C in place of one Ta atom 4.6 Å below the Ta(110) surface, C relaxes off the site / RPBE on rescaled rev-vdW-DF2 geometries (remark: the same calculation in rev-vdW-DF2 missed its lab check on pure metals) / ΔE$_{sub}$ for C replacing Ta, with μ(C) = E(CH$_4$, gas) − 2 E(H$_2$, gas) and μ(Ta) = E(solid Ta) per atom 3.18 eV
gas-phase dissociative electron attachment e⁻ + AuMe2(PMe3) → AuMe(PMe3) + CH3⁻ / ωB97M-V//ωB97X-D3(BJ) (remark: not checked against measurements) / thermodynamic energy threshold E$_{thr}$ at 0 K 0.16 eV
reaction cyclo[C(CH2CH3)CHCH(O)CHCHCH]* → PhEt* + O* on Mo(111), PhEt: ethylbenzene / r²SCAN+rVV10//rev-vdW-DF2 (remark: not checked against measurements) / reaction energy for separately adsorbed reactants and products -1.14 eV
GaN (P6$_3$mc), extrinsic stacking fault (ESF) on (0001), periodic images 54 Å apart / r2SCAN (remark: not checked against measurements) / calculated bandgap narrowing 0.118 eV / ΔE$_v$ relative to the perfect crystal 0.063 eV / CBM shift relative to the perfect crystal -0.054 eV
amorphous indium gallium zinc oxide with an atomic ratio of In:Ga:Zn = 2:1:1, O atom (bonded to 1 Ga and 2 Zn; 1.49 Å from the defect) at interstitial H (charge -1; as a hydroxyl; nearest metals Ga at 2.4 Å, Zn at 2.5 Å, In at 2.6 Å, Zn at 2.7 Å and Ga at 3.1 Å) / r2SCAN (remark: not checked against measurements; a learned potential made the glass; metals trap two of the electrons, and in HSE06 such forms are almost never as stable as charge +1; includes a lasting rearrangement of the glass; without the cell's charged background, about 0.2 eV higher per unit of positive charge; with the core hole its sign may differ) / initial-state ΔBE(O 1s) vs. the O mean in the defect-free film 0.13 eV / defect-induced initial-state shift in the O 1s binding energy of the same atom 0.35 eV
H-covered Si(001)-(2×1) with rebonded SB step edges, apart from the reacting sites, reaction Si2H6(g) → SiH3* + SiH3* (dissociative adsorption) at two neighbouring rebonded atoms at a step's foot (bare Ge and bare Ge), 4.73 nm² supercell / rev-vdW-DF2//r²SCAN+rVV10 (remark: r2SCAN+rVV10 missed its lab check on barriers) / activation barrier relative to the adsorbed state 0.33 eV / saddle-point energy relative to the separated reactants -0.28 eV / reverse barrier height E$_b$,rev 1.96 eV / maximum uphill energy along the reaction pathway, from any state to any later one 0.33 eV
monoclinic HfO2 (P21/c), vacancy of O next to a vacancy of O, charge -1, spin 1/2, on the O site with 4 Hf at a mean 2.20 Å and the O site with 4 Hf at a mean 2.20 Å, about Ci symmetry, nucleus: O with 3 Hf at 2.03 to 2.11 Å, 3.6 Å from the atom with the most spin, mean of 2 alike / HSE06 / net p-electron spin within the atom's projector augmented-wave sphere 0.007 electrons
α-In$_2$Se$_3$-type Ga$_2$Se$_3$ monolayer, at -2% biaxial strain, in a form with sixfold metals and the middle anion centred (AbCaB), on the polar form's lattice / r2SCAN (remark: not checked against measurements) / energy measured from that of the polar configuration 427.48 meV per 5-atom cell
the gas-phase ion-pair formation e⁻ + BFBr → BF⁺ + Br⁻ + e⁻ / r²SCAN-D4//ωB97X-D3(BJ) (remark: not checked against measurements) / thermodynamic energy threshold E$_{thr}$ at 0 K 9.93 eV
pseudomorphic Ni on Pt(110) / RPBE (remark: the same calculation in r2SCAN+rVV10 missed its lab check on wetting) / ΔE per atom for adding monolayer 1 from unstrained bulk metal (< 0 for wetting) -0.16 eV / formation energy per atom of monolayer 2 relative to the unstrained bulk metal 0.54 eV / change in surface energy on adding the first monolayer, relative to the bulk metal -0.23 J/m² / average energy per atom to desorb the whole first monolayer as free atoms 4.30 eV / energy per atom for the first ML to go subsurface, under the outermost substrate layer 0.15 eV
neutral Sr atom interacting with a neutral Te atom in vacuum, lowest electronic state found, relative to the separated-atom limit / scalar-relativistic Hartree-Fock (remark: not checked against measurements) / E$_{int}$ at R = 0.7 Å 1006.7 eV / E$_{int}$ at R = 0.8 Å 610.9 eV / E$_{int}$ at R = 0.9 Å 386.3 eV / E$_{int}$ at R = 1 Å 255.9 eV / E$_{int}$ at R = 1.1 Å 175.6 eV / E$_{int}$ at R = 1.2 Å 122.8 eV
neutral Si atom interacting with a neutral Os atom in vacuum, lowest electronic state found, relative to the separated-atom limit / scalar-relativistic LDA (remark: not checked against measurements) / E$_{int}$ at R = 0.6 Å 823.5 eV / E$_{int}$ at R = 0.7 Å 484.4 eV / E$_{int}$ at R = 0.8 Å 296.2 eV